Fe2Ga2S5 (space group No. 164)
functional: hybrid DFT (HSE06)
remark: not the ground state
calculated band gap: 1.7 eV

Zr4AgCu (space group No. 65)
functional: optPBE-vdW
calculated band gap: 0.0 eV

RbZnP (space group No. 194)
functional: hybrid DFT (HSE06)
calculated band gap: 1.4 eV

In3Al2P3As2 (space group No. 44), on the lattice of In3Ga2P3As2
functional: hybrid DFT (HSE06)
calculated band gap: 1.8 eV

Mg2HfZn3 (space group No. 123)
functional: WC
calculated band gap: 0.0 eV

Rb2Li2ThO4 (space group C2/m)
functional: hybrid DFT (HSE06)
calculated band gap: 4.3 eV

Ta2HfMoP4 (space group No. 156), on the lattice of Ta2NbMoP4
functional: hybrid DFT (HSE06)
calculated band gap: 0.0 eV

NbMo6 (space group No. 166)
functional: hybrid DFT (HSE06)
calculated band gap: 0.0 eV

Ge5Si (space group No. 156), +0.8% uniaxial strain along [0001]
functional: r²SCAN-L
calculated band gap: 0.4 eV

BWO (space group No. 41), -2.25% uniaxial strain along [010], other dimensions held
functional: CAM-B3LYP
calculated band gap: 6.2 eV

Co4Al3Sn (space group No. 123), on the lattice of Co4Al3Ge
functional: PBEsol+SOC
calculated band gap: 0.0 eV

SrMoAsO6 (space group P312)
functional: DFT (r2SCAN)
calculated band gap: 0.0 eV

NaAlAsH (space group P63mc)
functional: GW (G₀W₀@r²SCAN)
calculated band gap: 3.2 eV

TiMnTe4 (space group No. 164), +2.25% shear strain between [11-20] and [0001]
functional: DFT (LDA)
calculated band gap: 0.0 eV

Pb2CdSnSe4 (space group No. 166)
functional: DFT (r2SCAN)
calculated band gap: 0.5 eV

Mg6ZnO7 (space group No. 139)
functional: HSEsol
calculated band gap: 4.7 eV

CaPtCu4 (space group No. 187)
functional: DFT-PBEsol
calculated band gap: 0.0 eV

bromellite (beryllia), -2.25% uniaxial strain along [0001]
functional: hybrid DFT (HSE06)
calculated band gap: 9.6 eV
measured: unstrained BeO (P63mc): band gap 10.6 eV

Ta2P3 (space group No. 187), on the lattice of Mo2P3
functional: DFT-PBEsol
calculated band gap: 0.0 eV

Hg2Zn2SSe3 (space group No. 160)
functional: hybrid DFT (HSE06)
calculated band gap: 0.6 eV

GeSi5C6 (space group P31m), on the lattice of SnSi5C6
functional: evGW0@r²SCAN
calculated band gap: 3.2 eV

As2Ga2AlSb5 (space group R3m)
functional: DFT (r2SCAN)
calculated band gap: 0.0 eV

LaScIr (space group No. 129)
functional: DFT (r2SCAN)
calculated band gap: 0.0 eV

TaNb2 (space group No. 227)
functional: DFT (r2SCAN)
calculated band gap: 0.0 eV